Calculated properties

compound & symmetry & method & remark & highest Γ-point phonon frequency [cm^-1] \\
\hline
MnPtGe & P$\bar{6}$m2, hexagonal & MACE-MPA-0 (machine-learned potential) & without LO-TO splitting & 226 \\
CuGe$_{2}$P$_{3}$ & Imm2, orthorhombic & SevenNet-l3i5 (machine-learned potential) & without LO-TO splitting & 350 \\
Pt$_{5}$Al & P4/mmm, tetragonal & PET-OMat-S (machine-learned potential) & without LO-TO splitting & 337 \\
HfZr$_{5}$In$_{6}$ & Immm, orthorhombic & GGA-PBEsol & without LO-TO splitting & 200 \\
YScAuAg & F$\bar{4}$3m, cubic & PET-MAD-S 1.6 (machine-learned potential) & without LO-TO splitting & 184 \\
Cs$_{2}$PbF$_{2}$Cl$_{2}$ & I4/mmm, tetragonal & GGA-PBEsol & without LO-TO splitting & 185 \\
Hf$_{2}$Ti$_{2}$SnS$_{10}$ & C2/m, monoclinic & PET-MAD-S 1.6+D3(BJ) (machine-learned potential) & without LO-TO splitting & 366 \\
RuPtAl$_{4}$ & R$\bar{3}$m, rhombohedral & PET-OMAD-S (machine-learned potential) & without LO-TO splitting & 308 \\
Mg2ZnS2Se & Cmc21 & PET-MAD-S 1.6+D3(BJ) (machine-learned potential) & without LO-TO splitting & 354 \\
YCuP & I4$_{1}$md, tetragonal & MACE-MPA-0 (machine-learned potential) & without LO-TO splitting & 318 \\
TiV$_{4}$Pt$_{5}$ & P4/mmm, tetragonal & GGA-PBEsol & without LO-TO splitting & 310 \\
VMn$_{2}$As & Fm$\bar{3}$m, cubic & PET-OMat-S (machine-learned potential) & without LO-TO splitting & 289 \\
CaCo$_{4}$Sn$_{6}$ & I$\bar{4}$2m, tetragonal & PET-OMat-S (machine-learned potential) & without LO-TO splitting & 256 \\
Pt$_{5}$NiCu$_{4}$ & P4/mmm, tetragonal & EAM (force field) & without LO-TO splitting & 244 \\
FePt$_{2}$Au & P4/mmm, tetragonal & PET-OMat-S (machine-learned potential) & without LO-TO splitting & 244 \\
RbKAg2Te2 & P-3m1 & MACE-MPA-0 (machine-learned potential) & without LO-TO splitting & 136 \\
SnPt$_{2}$O$_{6}$ & C2/m, monoclinic & SevenNet-l3i5+D3(BJ) (machine-learned potential) & without LO-TO splitting & 581 \\
Sr2YSbO6 & R-3 & SevenNet-l3i5+D3(BJ) (machine-learned potential) & without LO-TO splitting & 737 \\
Co$_{5}$Pd$_{3}$ & R3m, rhombohedral & MACE-MPA-0 (machine-learned potential) & without LO-TO splitting & 232 \\
Ca$_{2}$MnN$_{3}$ & P$\bar{1}$, triclinic & PET-OMat-S (machine-learned potential) & without LO-TO splitting & 815 \\
CsRbY2Se4 & P-6m2 & GGA-PBEsol & without LO-TO splitting & 225 \\
Nb$_{2}$Co$_{3}$Cu & Ama2, orthorhombic & GGA-PBEsol & without LO-TO splitting & 382 \\
LaYP2 & R-3m & GGA-PBEsol & without LO-TO splitting & 289 \\
V$_{5}$W$_{4}$Cr & P4/mmm, tetragonal & GGA-PBEsol & without LO-TO splitting & 331 \\